DD-r²SCANH gives BeP2 (P21/c) a difference between the lowest direct and fundamental band gaps (E_dir − Eg) in DD-r2SCANH of 0.03 eV.
r²SCAN+U predicts that the (01-12) surface of NiMn(BO3)2 (R-3) has an ionization potential (IP) of 7.94 eV.
DFT-r2SCAN gives the Co-Rh compound CoRh2 (Cm) a V/N of 13.0 Å³/atom.
r²SCAN+rVV10 gives Se2Sn3Te (Pnma) a theoretical bandgap energy of 0.68 eV.
r²SCANh gives Cu3GeNa6O12Ti2 (C2/m) (remark: the magnetic order is undecided) a magnetic moment per atom of 0.12 μB/atom.
a model fitted to full electron-phonon transport (PBEsol, on bands fitted to HSE06's) gives MgZn7Se8 (F-43m) a maximum n-type power factor of 5 μW/(cm K²).
r²SCAN+D4 predicts that GaGeTe3 (R3m) has a shear modulus of 7 GPa and an E-modulus of 18 GPa.
r²SCAN+rVV10 gives Mg7Sn2Sb2 (magnesium tin antimonide) (R-3m) a bulk modulus B0 of 47 GPa.